Eu2ZnP2 (#36) / PBE+U / formation energy -0.97 eV/atom